Calculated properties

We ran PBEsol+D3(BJ) on a sheet of GaS (R-3m) (4 layers) and found that its conduction band minimum below the vacuum level is 4.03 eV. We ran r²SCAN on a (112̄0)-oriented surface of Sc₂OSeTe (R3m) (3.7 Å thin film) and found that its conduction band minimum below the vacuum level is 4.07 eV. We ran r²SCAN on the (11-20) surface of w-BN (P63mc) (5.1 Å film) and found that its conduction band minimum below the vacuum level is 2.28 eV. When BN (cubic, F-43m) is measured, the electron affinity is -0.3 eV. We ran LDA+SOC on a 2D sheet of GaInSe₂ (P3m1) (number of layers: 3) (remark: doubtful) and found that its conduction band minimum below the vacuum level is 4.87 eV. We ran HSE06@PBE on a neutral S-site vacancy in a sheet of WS₂ (36 atoms per supercell) and found that its conduction band minimum below the vacuum level is 4.02 eV. We ran PBE+D3(BJ) on a (112̄0)-oriented surface of KRbCl₂ (R3̄m) (11.3 Å thin film) and found that its conduction band minimum below the vacuum level is 1.38 eV. We ran PBE+D3(BJ) on the (010) surface of orthorhombic MgSiN2 (Pna21) (13.0 Å film) and found that its conduction band minimum below the vacuum level is 2.60 eV. We ran PBEsol on a (100)-oriented surface of NbTaMgO₆ (P4̄2₁m) (9.5 Å thin film) and found that its conduction band minimum below the vacuum level is 5.12 eV. We ran PBEsol on a neutral Se-site vacancy (site 1 of 4) in a sheet of BiSb₃Se₄Te₂ (20 atoms per supercell) and found that its conduction band minimum below the vacuum level is 4.59 eV. When a (010)-oriented surface of Zn₂MgS₃ (Cm) (11.5 Å thin film) is calculated with HSE06@PBE, the conduction band minimum below the vacuum level is 2.87 eV. We ran AM05 on a (110) film of CsI (about 11 Å thick, with Tl for the outermost Cs) and found that its conduction band minimum below the vacuum level is 2.76 eV. When a 2D sheet of WSSe (R3m) (number of layers: 3) is calculated with optB86b-vdW (remark: doubtful), the conduction band minimum below the vacuum level is 5.26 eV.